Cl substituting for Si at the (112)[1-10] symmetric tilt grain boundary in C11b MoSi2, 4.89 solute atoms per nm²; r2SCAN meta-GGA; nearest-neighbor Cl-Si distance (shortest): 2.20 Å; nearest-neighbor Cl-Mo distance (shortest): 2.46 Å; chlorine solute charge by Bader partitioning: -0.89 e; normal expansion relative to the clean grain boundary: 0.08 Å